BLYP predicts that CaPbF6 (Fm-3m) (at 4 GPa) has a frequency of the lowest Γ-point optical mode (negative values denote imaginary frequencies) of -75.58 1/cm, an average electronic part of the relative permittivity of 2.098, a long-wavelength index of refraction (isotropic average) of 1.448 and a double refraction (ne − no) of 0.000.
HSE06 predicts that C2Ti3Zn (#194) has a cell volume per atom of 13 Å³ per atom.